{"formula": "F20 O4 Si1 Te4 (121)", "sg": "I-4, No. 82", "xc": "r2SCAN+rVV10", "γ_surf [J m⁻²]": 0.09}
{"formula": "TiW2O5(PO4)2", "sg": "P21", "xc": "r2SCAN+U", "bulk modulus [GPa]": 63}
{"formula": "F32 Pd1 Sr3 Y8", "sg": "Cm, No. 8", "xc": "r2SCAN", "bulk modulus [GPa]": 67}
{"formula": "Mg4 Pt9 Ru3", "sg": "Pm-3m, No. 221", "xc": "r2SCAN", "volume per atom [Å3/atom]": 15.0}
{"formula": "Ruddlesden–Popper Ba3Sn2O7", "xc": "r2SCAN", "bulk modulus [GPa]": 125}
{"formula": "Ag2 Bi1 F4 I1 (113)", "sg": "P4/mmm, No. 123", "xc": "r2SCAN", "remark": "perhaps lowered by a distortion", "γ_surf [J m⁻²]": 0.32}
{"formula": "PrAlO3", "sg": "Pbcm", "case": "(111) surface", "xc": "r2SCAN", "remark": "4f levels left out", "valence band maximum below the vacuum level [eV]": 6.16}
{"formula": "C3 Na1 Y4", "sg": "P63/mmc, No. 194", "xc": "r2SCAN", "remark": "the magnetic order is undecided", "magnetic moment per atom [Bohr magnetons per atom]": 0.08}
{"formula": "N8 P4 Pb1 Sn1", "sg": "R3m, No. 160", "case": "Si_P", "xc": "r2SCAN+rVV10, against HSE06's band edges", "deepest defect level measured from the nearest band edge [eV]": 0.86, "acceptor transition level of the dopant relative to the valence-band maximum [eV]": 0.86}
{"formula": "Ag2 Al3 Au4 Ga3 O12", "sg": "C2/m, No. 12", "xc": "HSE06", "volume per atom [Å3/atom]": 11.6}
{"formula": "Ag8 Be4 Mo1 Sn2 Ta1 Te16", "sg": "P1, No. 1", "xc": "r2SCAN+rVV10", "remark": "the magnetic order is undecided", "magnetic moment per atom [Bohr magnetons per atom]": 0.09}
{"formula": "Ca3VO4", "sg": "I4/mmm", "xc": "r2SCAN+U", "magnetic moment per atom [Bohr magnetons per atom]": 0.00}
{"formula": "Ru7 Sb2 Si2 Zr4 (100)", "sg": "Cmm2, No. 35", "xc": "PBEsol", "γ_surf [J m⁻²]": 1.83}
{"formula": "Hg1 Ra4 Sb1", "sg": "Cmmm, No. 65", "xc": "r2SCAN+D4", "computed E_gap [eV]": 0.00}
{"formula": "Ca2 F6 Pb1", "sg": "P-3m1, No. 164", "xc": "r2SCAN+rVV10", "magnetic moment per atom [Bohr magnetons per atom]": 0.00}
{"formula": "Al2 Ni3 Ti1", "sg": "P-3m1, No. 164", "xc": "r2SCAN", "volume per atom [Å3/atom]": 12.2}
{"formula": "Ba3 P3 Sn1", "sg": "P21/c, No. 14", "xc": "r2SCAN+rVV10", "magnetic moment per atom [Bohr magnetons per atom]": 0.00}
{"formula": "La2 O4 Pb1", "sg": "R-3m, No. 166", "xc": "r2SCAN+U", "elastic shear modulus [GPa]": 43, "Young's modulus of elasticity [GPa]": 114}
{"formula": "Bi2 O4 Pb2 Se1", "sg": "I4/mmm, No. 139", "xc": "evGW0 from r2SCAN", "Eg^dir (evGW₀) [eV]": 2.35}
{"formula": "Mo2 O35 V2 W8 (010)", "sg": "P-1, No. 2", "xc": "band alignment in G0W0 (on r2SCAN's bands)", "remark": "a learned potential puts a cut that couldn't be used 0.38 J/m² lower", "ionization energy (G0W0) [eV]": 8.66, "depth of the G0W0 conduction band minimum below the vacuum level at the most stable surface [eV]": 5.94}
{"formula": "Ba7 Fe16 Mg1 N32 Sr16", "sg": "P1, No. 1", "xc": "r2SCAN", "maximum magnetic moment on an individual atom [Bohr magnetons]": 1.78, "net magnetization [T]": 0.00}
{"formula": "potassium trithiostannate (K2SnS3)", "sg": "P-1, No. 2", "xc": "PBEsol", "elastic shear modulus [GPa]": 8, "Young's modulus of elasticity [GPa]": 21}
{"formula": "Cl4 Ga2 Zn1 (10-1)", "sg": "P21/c, No. 14", "xc": "r2SCAN+rVV10", "remark": "perhaps lowered by a distortion", "γ_surf [J m⁻²]": 0.19}
{"formula": "Ca(N3)2", "sg": "Fddd", "xc": "r2SCAN", "computed E_gap [eV]": 3.90}
{"formula": "Ba8Zr3Ta4O24", "sg": "R-3m", "xc": "HSE06", "computed E_gap [eV]": 4.44}
{"formula": "Be1 N4 W2 (0001)", "sg": "R-3m, No. 166", "xc": "r2SCAN+rVV10", "γ_surf [J m⁻²]": 0.35}
{"formula": "Bi1 Ge6 Sc3 Te12 (01-1)", "sg": "P-1, No. 2", "xc": "r2SCAN", "γ_surf [J m⁻²]": 0.25}
{"formula": "C2 O2 Zr3", "sg": "R-3m, No. 166", "xc": "r2SCAN", "magnetic moment per atom [Bohr magnetons per atom]": 0.00}
{"formula": "Pd1 Te10 Ti5", "sg": "Cm, No. 8", "xc": "r2SCAN", "volume per atom [Å3/atom]": 27.4}
{"formula": "Cu2SiS3", "sg": "P42/mnm", "xc": "r2SCAN", "density [g/cm3]": 3.82, "ΔE vs. competing phases [meV/atom]": 35, "cohesive energy (E_coh) [eV/atom]": 4.07, "lab value": "Cu2SiS3 (wurtzite, P63mc): density 3.81 g/cm³ (300 K, high-temperature allotrope)"}
{"formula": "O1 Sb2 Sr4", "sg": "I-42d, No. 122", "xc": "HSE06 with spin-orbit coupling", "Eg,dir − Eg (HSE06+SOC) [eV]": 0.00, "decrease in the HSE06 bandgap on including SOC [eV]": 0.02}
{"formula": "Ga1 In2 Ni2 (01-12)", "sg": "P-3m1, No. 164", "case": "spin-restricted", "xc": "r2SCAN", "WF [eV]": 4.66}